Calculated properties

r2SCAN predicts that Gd2NH2 [P-3m1] has a shear modulus of elasticity of 69 GPa and an elastic modulus (E) of 172 GPa.
r2SCAN+rVV10 predicts that AgHg$_{2}$AlS$_{4}$ [No. 121] has a shear modulus of elasticity of 15 GPa and an elastic modulus (E) of 42 GPa.
r2SCAN predicts that Sc3Zr3N2S4 [P-6m2] has a shear modulus of elasticity of 105 GPa and an elastic modulus (E) of 256 GPa.
r2SCAN gives Li$_{3}$Ga$_{7}$ [No. 166] a shear modulus of elasticity of 8 GPa and an elastic modulus (E) of 22 GPa.
r2SCAN gives EuNbO$_{3}$ [No. 221] a shear modulus of elasticity of 82 GPa and an elastic modulus (E) of 215 GPa.
PBE predicts that Ti$_{4}$Nb$_{3}$Sn [No. 229] has a shear modulus of elasticity of 18 GPa and an elastic modulus (E) of 53 GPa.
r2SCAN gives GdMgGa [No. 189] a shear modulus of elasticity of 48.8 GPa and an elastic modulus (E) of 116 GPa.
r2SCAN gives Tl$_{2}$HgGeSe$_{4}$ [No. 121] a shear modulus of elasticity of 11 GPa and an elastic modulus (E) of 30 GPa.
PBE gives Gd$_{2}$Pd$_{4}$InSn [No. 123] a shear modulus of elasticity of 19.9 GPa and an elastic modulus (E) of 56 GPa.
PBE gives lithium hexafluorozirconate [No. 162] a shear modulus of elasticity of 33.2 GPa and an elastic modulus (E) of 83 GPa.
PBE predicts that Sc$_{2}$BeSi$_{2}$ [No. 127] has a shear modulus of elasticity of 73 GPa and an elastic modulus (E) of 176 GPa.
r2SCAN predicts that Ni$_{2}$ZrSb [No. 194] has a shear modulus of elasticity of 68 GPa and an elastic modulus (E) of 178 GPa.
r2SCAN gives MgZrIn$_{2}$ [No. 123] a shear modulus of elasticity of 13 GPa and an elastic modulus (E) of 38 GPa.
PBE predicts that YPt2Ga [P63/mmc] has a shear modulus of elasticity of 42.7 GPa and an elastic modulus (E) of 115 GPa.
PBE gives Ti$_{5}$SnBS$_{3}$ [No. 186] a shear modulus of elasticity of 91 GPa and an elastic modulus (E) of 222 GPa.
r2SCAN predicts that Sc$_{2}$Hf$_{5}$O$_{13}$ [No. 1] has a shear modulus of elasticity of 91 GPa.
r2SCAN predicts that GdTaB$_{4}$ [No. 191] has a shear modulus of elasticity of 219.1 GPa and an elastic modulus (E) of 498 GPa.
r2SCAN predicts that HfNiGe [No. 186] has a shear modulus of elasticity of 93 GPa and an elastic modulus (E) of 233 GPa.
r2SCAN predicts that Ir$_{2}$Zn$_{2}$In [No. 139] has a shear modulus of elasticity of 80 GPa and an elastic modulus (E) of 210 GPa.
r2SCAN predicts that B33 nitinol [No. 63] has a shear modulus of elasticity of 45 GPa and an elastic modulus (E) of 124 GPa. In the lab, TiNi (austenite, Pm-3m) shows a Young's modulus of 83 GPa. In the lab, TiNi (phase not stated) shows a shear modulus of 27 GPa (parent (austenite) phase).
r2SCAN gives Cu$_{2}$HfZrSe$_{4}$ [No. 156] a shear modulus of elasticity of 23.8 GPa and an elastic modulus (E) of 65.4 GPa.
r2SCAN gives TaCoNi [No. 74] (no spin) a shear modulus of elasticity of 129 GPa and an elastic modulus (E) of 331 GPa.
r2SCAN+rVV10 predicts that Ba$_{2}$Ag$_{2}$ZnO$_{2}$Se$_{2}$ [No. 64] has a shear modulus of elasticity of 34 GPa and an elastic modulus (E) of 85 GPa.
r2SCAN+rVV10 predicts that Ba$_{2}$PaP$_{3}$ [No. 12] has a shear modulus of elasticity of 33 GPa and an elastic modulus (E) of 84 GPa.
r2SCAN predicts that Li$_{2}$PtP [No. 194] has a shear modulus of elasticity of 34 GPa and an elastic modulus (E) of 88 GPa.
r2SCAN gives LaRh$_{2}$Be$_{2}$ [No. 139] (no spin) a shear modulus of elasticity of 46 GPa and an elastic modulus (E) of 114 GPa.
r2SCAN+rVV10 gives Pr$_{3}$TiBi$_{5}$ [No. 193] a shear modulus of elasticity of 30 GPa and an elastic modulus (E) of 78 GPa.
r2SCAN+U predicts that paraelectric hexagonal yttrium manganite has a shear modulus of elasticity of 78 GPa and an elastic modulus (E) of 203 GPa.
r2SCAN gives NaPt$_{2}$RhO$_{6}$ [No. 146] a shear modulus of elasticity of 31 GPa and an elastic modulus (E) of 80 GPa.
r2SCAN+rVV10 predicts that Bi$_{2}$MgTe$_{4}$ [No. 166] has a shear modulus of elasticity of 19 GPa and an elastic modulus (E) of 47 GPa.
r2SCAN+rVV10 predicts that AuScSe$_{2}$ [No. 166] has a shear modulus of elasticity of 13 GPa and an elastic modulus (E) of 35 GPa.
r2SCAN gives GdAl$_{2}$Si$_{2}$ [No. 164] a shear modulus of elasticity of 45 GPa and an elastic modulus (E) of 113 GPa.